Simulation summary

- Zr2SnC MAX phase (space group P63/mmc), (10-10) surface, ending in Sn (out of Zr2Sn) over 2 Zr (out of Zr2Sn) and 2 C: DFT-r2SCAN work function 3.73 eV
- BaAu2Sn2 (space group P4/nmm), (112) surface, ending in AuSn over Ba2Au2Sn2: DFT-r2SCAN work function 3.69 eV
- Ba2 P3 Pd1(100) surface (space group P21/c), Ba-terminated, with 2 P beneath: r²SCAN+rVV10 work function 2.56 eV
- inverse perovskite Ti3InN(110) surface, terminated by 2 Ti, with TiInN beneath: DFT-r2SCAN work function 3.39 eV
- Fe1 Nb4 P1(001) surface (space group P4/mcc), FeP-terminated, with 4 Nb beneath: DFT-r2SCAN work function 4.27 eV
- O1 Zr3(0001) surface (space group R32), terminated by 3 Zr, with O beneath: DFT-r2SCAN work function 4.29 eV
- Ba3FeIr2O9 (space group P63/mmc), (0001) surface, ending in 3 O over Ba: DFT-r2SCAN work function 3.95 eV
- Ti4VRh3 (space group I4/mmm), (001) surface, ending in half a plane of Rh over 2 Ti: DFT-r2SCAN work function 3.73 eV
- NiAs-type NiTe(10-10) surface, Te-terminated, with 2 Ni beneath: DFT-r2SCAN work function 4.79 eV
- Au1 Ca1 Sn1(101) surface (space group Imm2), Ca-terminated, with 2 Sn beneath: DFT-r2SCAN work function 2.83 eV
- Mg4 Ni1 Pt3(001) surface (space group I4/mmm), NiPt-terminated, with 2 Mg beneath: DFT-r2SCAN work function 4.51 eV
- Cu2 Hf1 Rh1(001) surface (space group I4/mmm), HfRh-terminated, with 2 Cu beneath: DFT-r2SCAN work function 4.52 eV